First-principles data

1. MgCd₂O₃ (P-3m1, trigonal), -0.75% (0001) biaxial strain: PBEsol+D3(BJ) calculated Eg (direct) 0.627 eV
2. ordered Sc₀.₅Ga₀.₅N (R3m, rhombohedral), at the lattice parameters of ScAlN₂: HSE06+BSE (remark: doubtful: the k-mesh, or the interpolation on it, may be too coarse) EB of the lowest-lying direct exciton 0.257 eV, lowest bright exciton energy 3.340 eV
3. PtCu₂Al (P4/mmm, tetragonal): r2SCAN E_form -0.50 eV/atom
4. RbHI₂ (I4/mcm, tetragonal): r2SCAN average ε∞ 3.179, directionally averaged long-wavelength refractive index 1.783, double refraction (ne − no) -0.246